Simulation summary

Calculations on a potassium atom occupying a titanium lattice site in tetragonal strontium titanium trioxide (substituted fraction x = 1/8) with r²SCAN yield a lattice parameter a of 5.562 Å, a lattice parameter c of 8.142 Å, a mean dopant-site bond length (CN = 6) of 2.343 Å and an atomic volume change ΔΩ/Ω0 of 5.707 %. With optPBE-vdW, we obtain for the (0 1 0) facet of Y-Ir compound Y3Ir (space group Pnma) (13.8 Å film) a D(E) averaged from about 0.2 eV below to about 0.2 eV above EF of 1.251 states/eV per atom. Calculations on Ba substituting for Sr in SrGaSi (space group I41md) (1 in 10) with rev-vdW-DF2 yield a D(E) averaged from about 0.4 eV below to about 0.4 eV above EF of 0.444 states/eV per atom. Calculations on the (11-20) facet of lithium barium indium chloride (LiBaInCl6) (space group P312) (13.1 Å film) with HSE yield a calculated direct band gap of 4.439 eV.